DFT results

## C5Nb4V (space group #12), (110) face, 11.8 Å film
HSEsol results
electron work function: 3.59 eV

## FeMnNiPt6 (space group #42)
MACE-MPA-0 (machine-learned potential) results
vt (polycrystal): 2.166 km s⁻¹
Debye characteristic temperature from elastic data: 295.9 K

## GeRhRuTa, thin (100)-oriented layer, about 8 Å thick, with Ir for the outermost Rh
hybrid DFT (HSE06) results
theoretical band gap: 0.00 eV

## Al8Fe4Zr (space group #12), Zr_Al[0] defect (14-fold site), 26-atom cell, from the pure elements
hybrid DFT (HSE06) results
remark: doubtful: it includes the strain energy of another functional's geometry
E_f: 0.54 eV

## ScPd2AgGa2 (space group P-3m1), neutral Pd vacancy, 36-atom cell, from the pure elements
rev-vdW-DF2 results
remark: doubtful: it includes the strain energy of another functional's geometry
E_f: 1.63 eV

## Mg2N3Ta (space group #15), (110) face, 5.0 Å film
DFT (PBEsol) results
electron affinity: 2.63 eV

## SSc5Se4 (space group #87), (100) face, 8.5 Å film
DFT (PBEsol) results
electron work function: 3.04 eV

## MgSe7Zn6 (space group #160), V_Se[0] defect (site 6 of 7), 42-atom cell, from the pure elements
r2SCAN+rVV10 results
E_f: 3.91 eV

## CuSeTe (space group #198), (001) face, 9.4 Å film
DFT-LDA results
remark: doubtful: it includes the strain energy of another functional's geometry
γ_surf: 0.51 J/m²

## AlO4Os (space group #14)
DFT (r2SCAN) results
average volume per atom: 9.9 A^3/atom

## BaCaCdAsBi (space group Cmc21), (100) surface, 9.1 Å film
PET-OMAD-S (machine-learned potential) results
γ_surf: 0.63 J/m²

## CdMnNbO6Zn (space group #1)
hybrid DFT (HSE06) results
G_VRH: 70.15 GPa
E_Hill: 181.2 GPa
largest local spin magnetic moment μ_spin: 3.450 Bohr magnetons
Zn2MnNbO6–Cd2MnNbO6 mixing energy (P1 endmembers as reference): 13.45 meV/atom
Voigt-Reuss-Hill Poisson ratio ν_VRH: 0.291
longitudinal wave velocity of the polycrystalline aggregate: 6.205 km s⁻¹

## AlZr4 (space group #87), (110) face, 19.8 Å film
vdW-DF3-opt1 results
remark: doubtful: it includes the strain energy of another functional's geometry
γ_surf: 2.15 J/m²

## Ba2CuO3 (space group #71), Br_O defect (next to 2 Cu), 1 in 15
DFT (r2SCAN) results
ΔE_sub: 2.41 eV

## In3Al2P2As3 (space group Imm2), neutral As-on-Al antisite (next to 4 As), 30-atom cell, from the pure elements
DFT (r2SCAN) results
E_f: 2.61 eV

## NiAs-type NbS (space group P63/mmc), (10-10) surface, 16.9 Å film
DFT (PBEsol) results
density of electronic states g(E) within roughly 0.2 eV on either side of the Fermi level: 0.677 states/eV per atom